compound & symmetry & case & theory & remark & ω$_{max}$(Γ) [cm-1] \\
\hline
Fr2BaSrF6 & Fm-3m & - & HSE06 hybrid DFT & without LO-TO splitting & 416 \\
YNiGa$_2$Al$_4$ & P4/mmm & - & DFT (PBEsol) & without LO-TO splitting & 361 \\
HgBeZn2S4 & #160 & - & DFT (PBEsol) & without LO-TO splitting & 590 \\
TaNbMn & Imma & - & PET-OMat-S (machine-learned potential) & without LO-TO splitting & 365 \\
Sn3PbSi2 & Imm2 & +2.4% biaxial strain in the (100) plane & PET-OMat-S (machine-learned potential) & without LO-TO splitting & 304 \\
SrRhGa & P4/nmm & - & HSE06 hybrid DFT & without LO-TO splitting & 234 \\
HfSnSSe$_3$ & Cm & - & rVV10 & doubtful: it relaxed to a cell whose proportions differ from the given one's by over 8%; without LO-TO splitting & 278 \\
CsAcTeSe & R3m & +0.5% uniaxial strain along [11-20] & r2SCAN meta-GGA & without LO-TO splitting & 131 \\
CdHgZnSe3 & Cm & - & DFT (PBEsol) & without LO-TO splitting & 212 \\
ordered GaP$_{0.6}$Sb$_{0.4}$ & R3m & - & DFT (PBEsol) & without LO-TO splitting & 354 \\
LaAlSeS & Pm & +1.6% biaxial strain in the (001) plane & DFT (PBEsol) & without LO-TO splitting & 313 \\
Sc$_5$Nb$_2$O$_{12}$ & C2/m & on the lattice of La5Nb2O12 & DFT (PBEsol) & without LO-TO splitting & 695 \\
Ge$_2$O & P-3m1 & - & HISS & without LO-TO splitting & 245 \\
MgZrIrIn & F-43m & - & PET-OMAD-S (machine-learned potential) & without LO-TO splitting & 289 \\
HfV$_3$ & Fm-3m & - & HSE06 hybrid DFT & without LO-TO splitting & 232 \\
TiNb2Si2C5 & P3m1 & - & DFT (PBEsol) & without LO-TO splitting & 778 \\
Ru$_3$Ni$_2$Al$_5$ & P4/mmm & - & MACE-MPA-0 (machine-learned potential) & without LO-TO splitting & 339 \\
Sc$_3$PTe$_2$ & I4/mmm & on the lattice of In3PTe2 & DFT (PBEsol) & without LO-TO splitting & 380 \\
Nb6VPt & Pm-3 & - & PET-OMat-S (machine-learned potential) & without LO-TO splitting & 274 \\
Cu2HgSnS2Se2 & C2 & - & SevenNet-l3i5 (machine-learned potential) & without LO-TO splitting & 294 \\
ordered Hf$_{0.5}$Ti$_{0.5}$Al & P4/mmm & - & DFT (PBEsol) & without LO-TO splitting & 311 \\
TiGeO$_4$ & C222$_1$ & - & DFT (PBEsol) & without LO-TO splitting & 995 \\
AlGa3P2Sb2 & C2 & -1% biaxial strain in the (100) plane & r2SCAN meta-GGA & without LO-TO splitting & 428 \\
rhombohedral ZnIn$_2$S$_4$ & - & +0.5% biaxial strain in the (0001) plane & PET-OMAD-S+D3(BJ) (machine-learned potential) & without LO-TO splitting & 367 \\
K$_2$Li$_2$SnTe$_4$ & Fmm2 & - & r2SCAN meta-GGA & without LO-TO splitting & 359 \\
orthorhombic LaGaO3 & Pnma & - & r2SCAN meta-GGA & without LO-TO splitting & 708 \\
ZrTe$_2$ & R-3m & -0.5% biaxial strain in the (0001) plane & DFT-LDA & without LO-TO splitting & 218 \\
Pt$_2$CdGa$_2$ & P-3m1 & - & HISS & without LO-TO splitting & 226 \\
MgNb$_2$Ni$_3$ & P4/mmm & - & r2SCAN meta-GGA & without LO-TO splitting & 293 \\
Mn$_2$Sb & P4/nmm & - & PET-OMat-S (machine-learned potential) & not the ground state; without LO-TO splitting & 245 \\
In$_4$PAs$_2$Sb & I-42m & - & PET-OMat-S (machine-learned potential) & without LO-TO splitting & 289 \\
NiAg5 & Cmmm & +1.5% biaxial strain in the (001) plane & MACE-MPA-0 (machine-learned potential) & without LO-TO splitting & 161 \\